Computed values

VASP (PBEsol with hybrid band edges) run on Na-doped SnSe (10^19.08 cm⁻³) grown at 310 °C with an anion share of 1 (remark: in holes, at the solubility limit) finished: log10 of the doping limit per cm³ = 19.46
HSE (33% exact exchange) defect and phase energies with PBEsol corrections in mass action run on Be-doped GaAs (10^17.4 cm⁻³) grown at 600 °C with an anion share of 0.5 (remark: in holes, at the solubility limit) finished: log10 of the doping limit per cm³ = 19.53
HSE (33% exact exchange) defect energies in mass action run on P-doped CdTe (10^16.8 cm⁻³) grown at 485 °C with an anion share of 0.42 (remark: in holes, at the solubility limit) finished: log10 of the doping limit per cm³ = 16.48
HSE (25% exact exchange, 33% in cubic BN) defect energies in mass action run on Be-doped BAs (10^19.6 cm⁻³) grown at 900 °C with an anion share of 0.5 (remark: in holes, at the solubility limit) finished: log10 of the doping limit per cm³ = 19.02
HSE06 defect energies in mass action run on 4H-SiC crystal grown at 1400 °C (anion share 1) with Al incorporated at 10^20.1 cm⁻³ (remark: in holes, at the solubility limit) finished: log10 of the doping limit per cm³ = 17.88
VASP (PBEsol) run on Be-doped BP (10^19.7 cm⁻³) grown at 1100 °C with an anion share of 0.2 (remark: in holes, at the solubility limit) finished: log10 of the doping limit per cm³ = 19.73
VASP (PBEsol with hybrid band edges) run on Nb-doped MoS2 (10^20.7 cm⁻³) grown at 1100 °C with an anion share of 0.7 (remark: in holes, at the solubility limit) finished: log10 of the doping limit per cm³ = 19.98
HSE (25% exact exchange in Si, 33% in Ge) defect energies in mass action run on crystal of germanium grown at 900 °C with gallium impurities at a density of 10^20.17 cm⁻³ (remark: in holes, at the solubility limit) finished: log10 of the doping limit per cm³ = 20.72
Our DFT code (r2SCAN) run on ZnTe, doped with 10^19.3 cm⁻³ As, grown at 1000 °C with anion share 0.3 (remark: in holes, at the solubility limit) finished: log10 of the doping limit per cm³ = 20.41
HSE (33% exact exchange) defect and phase energies in mass action run on ZnS with 15% ZnSe, doped with 10^16.4 cm⁻³ Na, grown at 1000 °C with anion share 1 and 10^−1 bar of hydrogen, annealed at 500 °C (remark: hydrogen from H2 or its compound with the anion, whichever gives it the lower chemical potential; in holes, at the solubility limit) finished: log10 of the doping limit per cm³ = 13.61
Our DFT code (r2SCAN) run on crystal of silicon grown at 1100 °C with zinc impurities at a density of 10^16.95 cm⁻³ (remark: in holes, at the solubility limit) finished: log10 of the doping limit per cm³ = 16.90
VASP (PBEsol with hybrid band edges) run on WSe2, doped with 10^19.4 cm⁻³ Ta, grown at 1100 °C with anion share 0.6 (remark: in holes, at the solubility limit) finished: log10 of the doping limit per cm³ = 20.84
Our DFT code (r2SCAN) run on GaAs grown in a hydrogen ambient (10^−1 bar, 500 °C, anion share 0.2) with Zn at a doping level of 10^19.3 cm⁻³ and given a post-growth anneal at 400 °C (remark: in holes, at the solubility limit) finished: log10 of the doping limit per cm³ = 19.62
VASP (PBEsol with hybrid band edges) run on 10^19.85 cm⁻³ Mg-doped CuScO2 from growth at 1100 °C, Cu share 0 and anion share 0.7 (remark: in holes, at the solubility limit) finished: log10 of the doping limit per cm³ = 18.75
VASP (PBEsol with hybrid band edges) run on Nb-doped WS2 (10^20.45 cm⁻³) grown at 1100 °C with an anion share of 0.9 (remark: in holes, at the solubility limit) finished: log10 of the doping limit per cm³ = 20.57
VASP (PBEsol with hybrid band edges) run on B-doped (10^19.55 cm⁻³) SiGe with x_Ge = 10% and a growth temperature of 400 °C (remark: in holes, at the solubility limit) finished: log10 of the doping limit per cm³ = 17.24
HSE (33% exact exchange) defect energies in mass action run on Li-doped ZnSe (10^19 cm⁻³) grown at 1000 °C with an anion share of 1 (remark: in holes, at the solubility limit) finished: log10 of the doping limit per cm³ = 18.57
Our DFT code (r2SCAN) run on As-doped ZnTe (10^17.9 cm⁻³) grown at 950 °C with an anion share of 0.25 (remark: in holes, at the solubility limit) finished: log10 of the doping limit per cm³ = 20.41
VASP (PBEsol with hybrid band edges) run on Na-doped SnS (10^18.56 cm⁻³) grown at 300 °C with an anion share of 1 (remark: in holes, at the solubility limit) finished: log10 of the doping limit per cm³ = 19.70
Our DFT code (r2SCAN) run on lithium-doped SnS containing 10 mol% SnSe, with a dopant concentration of 10^19.42 cm⁻³, after growth in 10^−1.5 bar of hydrogen at 400 °C and anion share 1 followed by annealing at 400 °C (remark: hydrogen from H2 or its compound with the anion, whichever gives it the lower chemical potential; in holes, at the solubility limit) finished: log10 of the doping limit per cm³ = 20.33
Our DFT code (r2SCAN) run on GaSb with 14% AlSb, doped with 10^19.3 cm⁻³ Zn, grown at 600 °C with anion share 0.9 and 10^−1 bar of hydrogen, annealed at 400 °C (remark: in holes, at the solubility limit) finished: log10 of the doping limit per cm³ = 20.73
HSE06 (33% exact exchange in cubic BN) defect energies in mass action run on c-BN with 10^18.6 cm⁻³ of Be incorporated during growth (1700 °C, anion share 1, 10^−0.5 bar hydrogen) and a subsequent anneal at 700 °C (remark: hydrogen from H2 or its compound with the anion, whichever gives it the lower chemical potential; in holes, at the solubility limit) finished: log10 of the doping limit per cm³ = 17.36
VASP (PBEsol) run on GaSb grown in a hydrogen ambient (10^−1 bar, 700 °C, anion share 0.75) with Zn at a doping level of 10^20 cm⁻³ and given a post-growth anneal at 400 °C (remark: in holes, at the solubility limit) finished: log10 of the doping limit per cm³ = 20.75
VASP (PBEsol with hybrid band edges) run on Be-doped AlAs (10^19.83 cm⁻³) grown at 875 °C with an anion share of 0.6 (remark: in holes, at the solubility limit) finished: log10 of the doping limit per cm³ = 18.52